{"formula": "GaMe3 adsorbed on AlN(0001), with OH on three in four of the top Al atoms and H2O on the rest", "case": "coverage 1.00 × 10¹⁴ cm⁻², molecular state", "xc": "rev-vdW-DF2//r2SCAN+rVV10", "remark": "not checked against measurements; the slab has an unscreened polarization field; the surface is metastable, as it has a lower form; a bond of the surface opens", "adsorbate binding energy E_b (more negative = stronger binding) [eV]": -0.66}
{"formula": "hydroxylated monoclinic HfO2(-111), with 2.3 terminal OH and 2.3 bridging OH per nm²", "case": "reaction O-H* + Cu(hfac)(vtms) → O-Cu(vtms)* + Hhfac (first ligand exchange; vtms = vinyltrimethylsilane), 1.31 nm² cell", "xc": "ωB97M-V//r2SCAN+rVV10", "remark": "not checked against measurements", "ΔE_rxn from the separated reactants to the separated products [eV]": 0.67, "reaction energy for the lowest-energy site found, between separated reactants and separated products [eV]": -0.19, "reaction energy ΔE, separated reactants → adsorbed products (before desorption) [eV]": -0.23, "energy required to desorb the gaseous product [eV]": 0.90}